DFT results

## aqueous [Cu(C3H3N2)2]⁻, linear, singlet, ligand bound by 2 ring N; ligand, in any protonation state: imidazole
ωB97M-V/SMD//B3LYP-D4 with 12 explicit outer waters results
combined IAO charge of all outer-sphere H2O molecules: -0.33 e

## monoclinic InGaZnO₄ (#10), complex formed by a lithium-on-zinc substitution and an interstitial hydrogen atom, Ga and Zn ordered in rows, charge 0, C1 symmetry, local vibrational mode: the 3rd highest of 3, a bend or wag of H across its bond to O
r²SCAN results
mode kinetic energy fraction on the defect H: 0.93
mode kinetic energy fraction on O at 1.00 Å from the defect's H: 0.05

## Σ53 (6-41)[11-2] symmetric tilt grain boundary in rock-salt TiN
LAK + Landauer transport results
remark: the same calculation in r2SCAN missed its lab check on pure metals' clean boundaries
area-normalized resistance: 0.988 fΩ m²
electron reflection coefficient R (mean): 55.5 %
Landauer conductance per unit cross-sectional area: 0.5613 ×10¹⁵ S/m²

## fifth transition state in the aqueous cleavage of the Si-N bond of Si(NH2)3-N(SiH3)2 (a cluster model of silicon nitride) by water (helped by HF), 3 further explicit waters, etchant at 1 mol/L, associative path; at this point: 2 H transfers
B3LYP-D4/C-PCM results
Si–N(leaving group) distance: 1.825 Å
modulus of the imaginary frequency ωi: 1077 1/cm

## cubic TaC (#225), zinc-on-carbon substitution
r²SCAN results
q_Bader(Zn): -0.94 e
atomic magnetic moment of zinc: 0.0 Bohr magnetons
defect relaxation volume: 10.1 Å³
shortest zinc-tantalum distance: 2.42 Å

## cubic OsAl (#221), Al-rich by 0.2 at.%
r²SCAN + transition-state theory with r²SCAN vibrations results
remark: this method missed its lab check on diffusion in compounds; uses lower magnetic states in which it wasn't relaxed; a lower path may exist
activation energy for net-transport (not tracer) diffusion of Os at 300 °C: 3.76 eV
log₁₀(D / cm² s⁻¹) for net Os transport at 100 °C (non-tracer): -54.0
log₁₀(D / cm² s⁻¹) for net Os transport at 300 °C (non-tracer): -36.3
log₁₀(D / cm² s⁻¹) for net Os transport at 400 °C (non-tracer): -31.4
pre-exponential term D0 of Os diffusion (net transport, not tracer): 0.0006 cm²/s
ΔV* for Os diffusion (net transport, not tracer): 1.01 atomic volumes

## F* + Si₂H₆* → HF* + SiH₃SiH₂* on Si-terminated tetragonal WSi₂(112)
optB88-vdW//rev-vdW-DF2 results
remark: the same calculation in rev-vdW-DF2 missed its lab check
Ea relative to separately adsorbed reactants: 2.02 eV

## amorphous SiO₂ surface bearing 4.1 OH per square nanometre, etch step (*O)SiF3 + HCl(g) → *OH + SiClF3(g) (HCl breaking the last Si-O back bond; once the site has reacted with 1 HF), initial Si site coordination: 3 F at 1.56/1.57/1.57 Å + 1 O at 1.59 Å, A_cell = 1.45 nm²
ωB97M-V//r²SCAN+rVV10 results
remark: r2SCAN+rVV10 missed its lab check on barriers; one patch of a glass that a learned potential made; one site of one small amorphous model; the surface is metastable, as it has a lower form
activation barrier relative to the adsorbed state: 1.36 eV
ΔETS (relative to the separated reactants): 1.09 eV
transition-state energy relative to the adsorbed products: 1.01 eV

## the aqueous cleavage of the Hf-O bond of Hf(OH)3-OTi(OH)3 (a cluster model of doped or mixed HfO2) by HCl, 3 further explicit waters, etchant at 1 mol/L, its parts already together, a path on which the metal first binds the new group
LC-ωPBE-D3(BJ)/SMD//B3LYP-D4 results
remark: this method missed its lab check; the change with temperature is unreliable; the metal has fewer neighbors than in many solids, so may react far more easily than its film; the metal may hold too few waters; ωB97M-V's barriers on metals are below measured ones; forms with a further bridge, which can be much lower, were left out
log10 of the per-bond transition state theory rate in s⁻¹ at 80 °C with 1 M preformed etchant complex: 1.1

## the gas-phase dissociative ionization e⁻ + InH2(OEt) → InH(OEt)⁺ + H + 2 e⁻
B2GP-PLYP-D3(BJ)//ωB97X-D3(BJ) results
remark: not checked against measurements
thermodynamic energy threshold E_thr at 0 K: 9.61 eV

## diamond cubic Si (Fd-3m), As on Si's site next to C on Si's site, in its lowest form at each charge
HSE06 results
remark: the pair may not be bound
lowest principal value of the force dipole tensor at defect charge q = +1, Fermi level at the top of the valence band (positive when it dilates the crystal): -13.5 eV
intermediate principal component of the defect elastic dipole in charge state +1, Fermi energy at the valence-band maximum, positive for a defect that expands the host: -13.5 eV
elastic dipole tensor, max. principal value (q = +1, EF at VBM, > 0 for expansion): -12.3 eV

## the reaction SiCl* + H* → HCl* + Si* on Si-terminated NiSi2(111)
harmonic transition-state theory on RPBE//rev-vdW-DF2 results
log10 of the forward rate constant in site⁻¹ s⁻¹ at 200 °C and unit coverages: 0.3
log10 of the forward rate constant in site⁻¹ s⁻¹ at 300 °C and unit coverages: 2.5
log10 of the forward rate constant in site⁻¹ s⁻¹ at 400 °C and unit coverages: 4.1
log10 kb (s⁻¹ per site, unit coverages) at 300 °C: 7.3

## gaseous HONO, name: nitrous acid
ωB97M-V//ωB97X-D3(BJ) results
ΔE_relax (cation, neutral geometry → cation geometry): -0.74 eV

## non-crystalline In–Ga–Zn oxide with [In]:[Ga]:[Zn] = 4:2:3, O atom (bonded to 2 In and 2 Zn; 2.73 Å from the defect) at interstitial H (charge -1; as H on metal; nearest metals Zn at 1.6 Å, In at 1.9 Å, In at 2.4 Å, In at 3.1 Å and In at 3.2 Å)
r²SCAN results
remark: not checked against measurements; a learned potential made the glass; usually not the lowest form at this charge; includes a lasting rearrangement of the glass; without the cell's charged background, about 0.2 eV higher per unit of positive charge; with the core hole its sign may differ
initial-state O 1s core-level binding energy shift relative to the O average in the defect-free film: -0.12 eV
ΔEB(O 1s, initial state) with respect to the same site in the defect-free cell: 0.14 eV

## the reaction 2 Zn(C2H5)2(g) + MoO2F2(g) → Mo(s) + 2 Zn(C2H5)F(g) + C2H4(g) + 2 CO(g) + 3 H2(g)
ωB97M-V with measured sublimation enthalpies results
remark: this method missed its lab check
reaction enthalpy at 298 K: 1.66 eV

## B33 HfNi (#63), structure optimized with r2SCAN, axes chosen so that b > c > a
r²SCAN + spin-orbit coupling + Boltzmann transport with a constant mean free path results
remark: not checked against measurements
three-axis-averaged transverse orbital Δρ/ρ(0) at Bℓ = 100 T nm (ℓ the mean free path): 0.95 %
three-axis-averaged transverse orbital Δρ/ρ(0) at Bℓ = 1000 T nm (ℓ the mean free path): 33 %
longitudinal orbital MR ratio [ρ(B) − ρ(0)]/ρ(0) at Bℓ = 100 T nm, three-axis mean: 0.52 %
longitudinal orbital MR ratio [ρ(B) − ρ(0)]/ρ(0) at Bℓ = 1000 T nm, three-axis mean: 17 %

## Pca2_1 Hf₀.₅Zr₀.₅O₂:(La,Ge) with 6.25% La and 3.12% Ge on the cation sublattice and 1.56% charge-compensating V_O on the O sublattice, σ = 0, Zr₁₅Hf₁₄La₂GeO₆₃ SQS (one configuration), monodomain, direction 1 = longest axis, direction 3 = +P defined from the fluorite structure
r²SCAN+rVV10 results
remark: not checked against measurements
elastic stiffness constant C44: 79 GPa
elastic stiffness constant C55: 73 GPa
elastic stiffness constant C66: 106 GPa

## the gas-phase oxidative addition Ni(PF3)3 + HI → NiHI(PF3)3
ωB97X-D3(BJ) results
q(Ni) (Hirshfeld, reactant 1): -0.19 e
separation between the I and H atoms of the second reactant's reacting bond: 1.61 Å
I–H Mayer bond order in the second reactant (reacting bond): 0.99
q(I) (Hirshfeld, second reactant): -0.06 e

## the gas-phase reaction AuCl(C2Me2) → AuCl + butyne, C2Me2: 2-butyne, butyne: 2-butyne
CCSD(T)//PBE0-D3(BJ) results
bond dissociation energy at 298 K (as an enthalpy): 197.9 kJ mol⁻¹

## Si2=N• dangling bond near the Si₂N₂O/Si(001) interface, 4.7 Å into the amorphous Si2N2O from interface 2, total charge 0, reaction: N-H + H′2 → N-H′ + HH′
r²SCAN + harmonic transition-state theory results
remark: one path at one site in one model; only H's modes are counted; no tunnelling; not checked against measurements
kH/kD for the forward reaction at 125 °C: 3.2
kH/kD for the forward reaction at 400 °C: 2.5
reverse H/D kinetic isotope effect at 125 °C: 3.2
reverse H/D kinetic isotope effect at 400 °C: 2.5

## the reaction Ru(PF2)2(PF3)2* → Ru(PF2)(PF3)2* + PF2* on Ru(0001)
RPBE//rev-vdW-DF2 results
remark: this method puts whole depositions too far uphill
ΔE_rxn (species adsorbed separately): -0.10 eV

## CuAu-I Ga₀.₅Al₀.₅As, interstitial magnesium atom, ordered alloy, under the most favorable growth conditions for the defect, Δμ_Mg = -0.72 eV relative to the elemental phase
r²SCAN with HSE06 band edges results
remark: a lower state may be missing; the guest may have taken a host atom's site; not checked against measurements
formation energy at the VBM for charge state 0: 2.47 eV

## otherwise hydrogen-covered silicon (001)-(2×1) surface, reaction B2H6(g) → BH3* + BH3(g) (dissociative adsorption; one BH3 stays on the Si atom) at the two atoms of one dimer (bare Si and bare Ge), slab model with a 2.36 nm² lateral cell
r²SCAN+rVV10 results
ZPE(adsorbed state before reaction) − ZPE(separated reactants): 0.02 eV
ΔZPE of reaction (separated reactants → separated products): -0.17 eV

## oxygen vacancy in amorphous In–Ga–Zn–O (In:Ga:Zn = 1:1:2), structure 6, 162 atoms per cell, EF = EC, μ = ½E(O₂)
HISS results
remark: a learned potential made the glass; not checked against measurements
sum of the lowest formation energy and the long-range migration barrier, charge +2: 4.75 eV

## gallium zinc oxide (amorphous, 2 Ga per 1 Zn), Ga atom (neighbours O at 1.84, 1.85, 1.85 and 1.90 Å; nearest metal Ga at 3.03 Å; 4.43 Å from the defect) at an O vacancy (charge +1; the missing O was bonded to 3 Ga; nearest metals Ga at 1.5 Å, Ga at 2.0 Å, Ga at 2.9 Å, Zn at 3.4 Å and Ga at 3.5 Å)
r²SCAN results
remark: not checked against measurements; a learned potential made the glass; this method's Ga and In couplings were 30 to 70% too small in two measured radicals; the isotropic part lacks core polarization; this form is never the stable one in HSE06
Fermi contact term of the ⁶⁹Ga nucleus: 46.8 MHz
⁶⁹Ga principal hyperfine coupling (smallest in magnitude): 43.2 MHz
intermediate-magnitude principal value of the ⁶⁹Ga hyperfine tensor: 43.8 MHz
⁶⁹Ga hyperfine principal value (largest in magnitude): 53.2 MHz

## V_O defect in amorphous In₂O₃, 180-atom model no. 4
r²SCAN results
remark: a learned potential made the glass; not checked against measurements
arithmetic mean of the locally relaxed energies at all O sites, relative to the lowest-energy form found, at charge +2: 1.28 eV
standard deviation of the energy over all O sites at charge +2, each only locally relaxed: 0.59 eV

## initially bare β-Si3N4(10-10), after replacing 4.5 N per nm² by 3 Cl each, 1.32 nm² cell
r²SCAN+rVV10 results
remark: a rebuilt layer, which a real surface needn't reach
initial-state mean Bader charge of the surface silicon atoms that go on to bond 1 added Cl: 3.12 e
post-modification mean Bader charge of surface Si bound to 1 added Cl: 3.17 e
mean Si–N back-bond length before modification, for back bonds that stay intact, surface Si bonded to 1 of the added Cl: 1.650 Å
post-modification average Si–N back-bond distance (unbroken bonds) at surface Si sites with 1 added Cl: 1.735 Å

## surface reaction Ta(CH₃)₂Cl₂(a) → Ta(CH₃)₂Cl(a) + Cl(a) on the N termination of ε-TaN(101̄1)
rev-vdW-DF2 results
remark: this method missed its lab check
activation energy from the adsorbed reactant: 0.15 eV

## GaN with 8.33% cation-site Sc doping in the layered-hexagonal (h-BN-type) phase, layers held planar, lattice-matched in plane to wurtzite (0001), biaxially strained by -3%, one SQS supercell (Ga₄₄Sc₄N₄₈)
PBEsol results
remark: not checked against measurements
energy difference from the wurtzite film, E − E_film(wurtzite): 616.0 meV per formula unit

## clean (010) face of orthorhombic NiSi (Pnma, shortest axis b), surface Ni atom (bonded to H and 5 Si, and to Si of the adsorbate; 0.2 Å above the adsorbate-free surface's top heavy atom) beside intact adsorbed SiH3(NiPr2), surface coverage 0.89 nm⁻²
r²SCAN on r²SCAN+rVV10 geometries results
remark: the thin slab distorts; the surface is metastable, as it has a lower form
ground-state Bader charge of Ni: -0.17 e
Bader charge of Ni with the core hole (hole charge included): 0.15 e

## reaction Co(CH₃N(CH₃)CH₂CHN(CH₃)CH₃)* → Co* + CH₃N(CH₃)CH₂CHN(CH₃)CH₃* on Al/Co-terminated CoAl(110)
RPBE//rev-vdW-DF2 results
activation energy from the adsorbed reactant: 1.62 eV

## an antiparallel bilayer of PtSe2 on ZrS2 in AbC AcB stacking, sites lettered from the bottom, anions in capitals, strained to a common lattice
optB86b-vdW results
remark: not checked against measurements
energy of the valence band top measured from the vacuum level above: -5.760 eV
conduction band minimum relative to the top vacuum level: -5.399 eV